First-principles data

HSE06 ΔSCF on r2SCAN+rVV10 geometries gives a surface Si atom (bonded to 3 Si, and to N of the adsorbate; 0.4 Å below the adsorbate-free surface's top heavy atom) beside the adsorbed product of the step Hf(NEtMe)4 → Hf(NEtMe)3* + NEtMe* on clean Si(100)-p(2×2) with buckled dimers (adsorbate coverage of 0.85 per nm²) (remark: its lab check passed, but had no case like this; the product may have lower forms) a core-level Si 2p3/2 binding energy (from the vacuum level of the adsorbate-free surface, calibrated to one measured line) of 105.01 eV and a core-level Si 2p3/2 binding-energy shift (relative to the substrate's own line) of 0.72 eV.

PBEsol ΔSCF on r2SCAN+rVV10 geometries predicts that a surface Si atom (bonded to 3 O, and to C of the adsorbate; 1.4 Å below the adsorbate-free surface's top heavy atom) beside reacted CF2 (turned into CHF2O (with OH from the slab, on Si)) on α-cristobalite SiO₂(101) surface with 4.9 single silanol groups per nm² (adsorbate coverage of 0.61 per nm²) (remark: its lab check passed, but had no case like this; other products may be lower) has a core-level Si 2p3/2 binding energy (from the vacuum level of the adsorbate-free surface, calibrated to one measured line) of 108.10 eV and a core-level Si 2p3/2 binding-energy shift (relative to the substrate's own line) of -0.30 eV.